First-principles data

According to GGA-PBEsol, ZrO2 (space group Pca21) (-1.5% biaxial strain in the (001) plane) has a strain-induced change in total energy of 7.707 meV atom⁻¹ and an average in-plane normal stress (+ tensile, − compressive) of -7.071 GPa.
According to CHGNet 0.3.0+D3(BJ) (machine-learned potential), SnSiO₄ (space group Cmmm, #65) (under biaxial strain of +1.6% in the (100) plane, other dimensions fixed) has a strain-induced change in total energy of 7.872 meV atom⁻¹ and an average in-plane normal stress (+ tensile, − compressive) of 7.441 GPa.
At the HSE level, SiGe (space group Pmma, #51) (+1.2% [001] uniaxial strain) (remark: doubtful: it includes the strain energy of another functional's geometry) shows a strain-induced change in total energy of 3.834 meV atom⁻¹.
According to LDA, a two-dimensional structure of Pb₂SSe (uniaxially strained in-plane by -2%, normal to a shortest lattice vector) (remark: doubtful: it includes the strain energy of another functional's geometry) has a strain-induced change in total energy of -5.622 meV atom⁻¹.